Calculated properties

r2SCAN+rVV10//rev-vdW-DF2 run on Zn(C2H5)2* on Ir(111) at an acac precoverage of 3.1 nm⁻², 1.61 nm² cell, acac: acetylacetonate (remark: the same calculation in rev-vdW-DF2 missed its lab check on clean surfaces; it may split as it lands; an adsorbed state may be short-lived; the layer has a lower arrangement that the search missed; the search may have missed a lower arrangement of the layer; the clean surface's cell may differ in width; it binds differently on the clean surface) finished: ΔE_ads relative to the clean surface (positive = weaker adsorption) = 1.98 eV
r2SCAN+rVV10//rev-vdW-DF2 run on adsorbed Rh(C2H4)2(acac) on rhodium (111) carrying 15.9 Zn adatoms/nm², 1.57 nm² cell, acac: acetylacetonate (remark: the same calculation in rev-vdW-DF2 missed its lab check on clean surfaces; it may split as it lands; the slab's lower magnetic state isn't used; it binds differently on the clean surface) finished: ΔE_ads relative to the clean surface (positive = weaker adsorption) = 2.11 eV
optB88-vdW//rev-vdW-DF2 run on Ru(acac)2(CO)2 adsorbed on Ru(10-15) precovered with 5.9 CO per nm², 1.69 nm² cell, acac: acetylacetonate (remark: the same calculation in rev-vdW-DF2 missed its lab check on clean surfaces; an adsorbed state may be short-lived; it binds differently on the clean surface) finished: ΔE_ads relative to the clean surface (positive = weaker adsorption) = 0.68 eV
RPBE//rev-vdW-DF2 run on adsorbed H2O on Mo(110) with preadsorbed N(CH3)2 at 4.5 per nm², surface cell area 1.12 nm² (remark: the same calculation in rev-vdW-DF2 missed its lab check on clean surfaces; it binds differently on the clean surface) finished: ΔE_ads relative to the clean surface (positive = weaker adsorption) = 0.48 eV